DFT results

AgCrF7 (#62); r2SCAN shifted to the HSE06 gap; computed optical absorption onset relative to E_g 0.03 eV; photon energy at which the direct absorption coefficient reaches 10 μm⁻¹ 2.42 eV; absorption coefficient at 589 nm from direct transitions 0.00 per μm; ideal solar cell efficiency for a 0.5 μm thick absorber with direct absorption only 14.4 %
Ti3CuGa2 (#65); r2SCAN meta-GGA; main component V_zz of the EFG tensor at Cu -4.46 ×10²¹ V/m²; EFG asymmetry parameter η at the Cu site 0.07; magnitude of the Cu quadrupole coupling constant 23.7 MHz; highest zero-field quadrupole resonance frequency of the Cu nuclei 11.9 MHz; main component V_zz of the EFG tensor at Ga -6.96 ×10²¹ V/m²; EFG asymmetry parameter η at the Ga site 0.11
K2CoCr4O14·2H2O (#2); r2SCAN+U; E_VBM − E_VBM(opposite spin) 0.33 eV; absolute difference between majority- and minority-spin CBM energies 0.01 eV
ScZr2Ga2 (#127); r2SCAN meta-GGA; Bader partial charge averaged over Sc sites 1.35 e; Bader partial charge averaged over Zr sites 1.04 e; Bader partial charge averaged over Ga sites -1.71 e